r2SCAN predicts that Mg_Al in theta-aluminum oxide (Al site surrounded by 6 O atoms averaging 1.93 Å away, m_tot(q = 0) = 1 μB, m_tot(q = -1) = 0 μB) (remark: depends on the cell's size; this method missed its lab check) has a (0/-1) level relative to the valence band maximum of 0.24 eV and a (0/-1) level's depth below the conduction band minimum of 5.33 eV. Measurements on Al2O3 (phase not stated) find a defect level above the valence band of 0.7 eV (for Mg, acceptor on Al site, hole release energy). Measurements on Al2O3 (sapphire, R-3c) find a defect level above the valence band of 0.7 eV (single crystal, for Mg, 220 to 300 K, acceptor, thermal energy to free trapped hole, compensated crystals after UV excitation, thermal recombination kinetics).

DD-r²SCAN gives the Ti_Ga-V_O complex in beta-gallium(III) oxide (6 O around the Ga site (mean 2.00 Å) and 4 Ga around the O site (mean 2.01 Å), M = 0 μ_B for charge +3, 1 μ_B for charge +2) (remark: one charge is never the lowest (negative U); the pair isn't bound at some charges) a (+3/+2) level relative to the valence band maximum of 3.34 eV and a (+3/+2) level's depth below the conduction band minimum of 2.20 eV.